Computed values

With transition-state theory on rev-vdW-DF2//r²SCAN+rVV10, we obtain for the reaction Cr(CO)6 → Cr(CO)5* + CO (neutral ligand's displacement) on hydroxylated monoclinic HfO2(-111), with 2.3 terminal OH and 2.3 bridging OH per nm² (1.31 nm² cell) (remark: not checked against measurements; the barrier may be largely the molecule's release from another site) a base-10 logarithm of the per-site rate (s⁻¹, per free site) of barrier crossing from the gas at 1 Torr and 100 °C of -11.9, a base-10 logarithm of the per-site rate (s⁻¹, per free site) of barrier crossing from the gas at 1 Torr and 200 °C of -9.0, a base-10 logarithm of the per-site rate (s⁻¹, per free site) of barrier crossing from the gas at 1 Torr and 300 °C of -7.2 and a base-10 logarithm of the per-site rate (s⁻¹, per free site) of barrier crossing from the gas at 1 Torr and 400 °C of -5.8.

Calculations on hydrogen interstitial defect in a-In-Sb-O, In/Sb = 5/1 (mean value over the sites) with DD-PBE0 (remark: a learned potential made the glass; not checked against measurements; some of its traps are shallow in r2SCAN, and may ionise in a larger cell) yield a (+/-) transition level below the conduction band of -0.59 eV and a (+1/-1) charge transition level below the conduction band minimum, after any downhill hop in each charge state of -0.64 eV.

With r²SCAN on HSE06 geometries, we obtain for the complex formed by a substitutional oxygen impurity at the nitrogen site and a substitutional manganese impurity at the gallium site (ON–MnGa) in wurtzite GaN (P6₃mc, #186) (charge state 0, total spin 5/2, point group approx. Cs) a total gallium spin population of 0.11 electrons, a total manganese spin population of 4.50 electrons, a total nitrogen spin population of 0.31 electrons and a total oxygen spin population of 0.07 electrons.

With LDA on rescaled PBEsol geometries, we obtain for the open step along [11-2] on the N-ended (111) surface of TiN (Fm-3m) (unreconstructed, one layer high, from the vicinal (7 11 9) surface with terraces 13.4 Å wide, second lowest-energy edge termination in PBEsol at midway chemical potentials, whose least coordinated atom is N with 2 neighbours, stoichiometric) (remark: such dipoles came out smaller than the few measured ones) a step dipole moment per repeat unit (positive when it reduces the work function) of 0.752 D.